DFT results

Calculations on the decomposition of adsorbed MoN(PF3)2 to adsorbed MoN(PF3) and PF3 over the Mo/N-terminated (001) surface of β-Mo2N with harmonic transition-state theory on r2SCAN+rVV10//rev-vdW-DF2 (remark: the same calculation in rev-vdW-DF2 missed its lab check on barriers; the barrier may be too low, as DFT didn't follow the whole path; an earlier saddle may be higher) yield a log10 of the forward rate constant in s⁻¹ (200 °C) of 2.0, a log10 of the forward rate constant in s⁻¹ (300 °C) of 3.9 and a log10 of the forward rate constant in s⁻¹ (400 °C) of 5.2.
Calculations on a Sb_Ga center in zinc-blende AsGa (F-43m, no. 216) with r2SCAN with HSE06 band edges (remark: unreliable, as a larger cell changes the relaxation energy greatly) yield a relaxation energy (electron capture at charge +2) of 0.22 eV.
With rev-vdW-DF2, we obtain for the reaction Ti(CH3CH(CH3)O)(CH3C(CH3)O)* → Ti(CH3CH(CH3)O)* + CH3C(CH3)O* on Si/Ti-terminated Ti5Si3(0001) (remark: this method puts whole depositions too far uphill; the program warned about an electronic state) a reaction energy (each species adsorbed separately) of 0.14 eV.
With DD-PBE0, we obtain for interstitial F in amorphous In-Ga oxide (In:Ga = 1:2) (mean over sites) (remark: a learned potential made the glass; not checked against measurements; a lower hop is often missed; one hop doesn't show how mobile it is) a lowest single-hop barrier (charge -1, F moves to another place) of 1.10 eV.